First-principles data

Formula	Symmetry	Functional	ΔHf [eV/atom]
Rb2UCl5	Pnma	r²SCAN+U	-2.31
LaY3Sc	C2/c	r2SCAN	0.09
SrLa12Ni6	Im-3	r2SCAN	-0.16
NiSnSb	Pmn21	r2SCAN	-0.14
C2H2Cl2Cu2N3	Pnna	r²SCAN+rVV10	-0.23
CrV6Sb3O24	R3	r²SCAN+U	-2.11
La4ZnC	C2/c	r2SCAN	-0.14
Na3Ce2MgS6	C2/m	r2SCAN	-1.87
ZrH2Cl3	P6_3/mmc	r²SCAN+rVV10	-1.40
HgNiO	Cmmm	r2SCAN	-0.47
α-cerium trialuminide	P6_3/mmc	r2SCAN	-0.45
Hf3Mo2Pd	Cmmm	r2SCAN	-0.28
ZrCu5	F-43m	r2SCAN	-0.14
Ca2Ir3Ga	R-3m	r2SCAN	-0.59
EuCm3(PO4)4	Cm	r2SCAN	-3.10
NbRuPd	C2/m	r2SCAN	-0.28
CaYMn2O6	Pmc2_1	r²SCAN+U	-2.81
LaYGe	I4/mmm	r2SCAN	-0.77
SrZn3In9	C2/m	r2SCAN	-0.09
Gd3Cu4Sn4	Immm	r2SCAN	-0.54
Ag3HgVO4	P1	r²SCAN+U	-1.13
PaCo2SiC	Cmcm	r2SCAN	-0.49
Mg6RhPt	I4/mmm	r2SCAN	-0.41
Fr4NaCd3F12	Im-3m	r2SCAN	-2.61
ScCrP	P-62m	r2SCAN	-0.98
InNb4O5F	P4/mmm	r2SCAN	-2.29
TlHg2TcF6	P2_1/m	r²SCAN+rVV10	-1.86
LaCoGe2	Cmmm	r2SCAN	-0.63
Ca2Pt3AlSi4	P-4m2	r2SCAN	-0.91
Sc5Ni6Al	Immm	r2SCAN	-0.49
YScPd4Sn2	R-3m	r2SCAN	-0.89
RbFeUS3	Cmcm	r2SCAN	-1.46